transition-state theory on rev-vdW-DF2//r2SCAN+rVV10 predicts that the reaction [C2H3O2]* + Hf(NMe2)4 → NMe2* + [C2H3O2]Hf(NMe2)3 (Hf(NMe2)4 = tetrakis(dimethylamido)hafnium) at a full inhibitor layer of acetic acid (bound by AcOH + OH* → C2H3O2* + H2O; 3.4 per nm²) on amorphous SiO$_2$ surface with an OH density of 4.1 nm⁻² (lateral cell area 1.45 nm², under 10 Pa of gas) (remark: not checked against measurements; from a constrained structure, not a true saddle; one patch of a glass that a learned potential made; the slab has a lower form; with estimated vibrations) has a k$_B$ T² d ln k/dT for the reaction from the adsorbed state at 250 °C of 0.23 eV, a log10 of the rate constant from the adsorbed state in s⁻¹ at 250 °C of 10.9, a lg(k$_{rev}$/s⁻¹), T = 250 °C of 3.8 and a log10 of the reaction probability per impingement at T = 250 °C of -4.6. r²SCAN gives the 96 O atoms in low-density non-crystalline InGaZnO$_4$ (mass density 4.75 g/cm³) (defect-free, melt-quenched sample 5) (remark: not checked against measurements; a learned potential made the glass) an average initial-state O 1s binding energy shift of the 3 atoms bonded to 1 In and 2 Zn, relative to the average over all O atoms of -0.50 eV and an average initial-state O 1s binding energy shift of the 3 atoms bonded to 1 In and 3 Zn, relative to the average over all O atoms of 0.25 eV.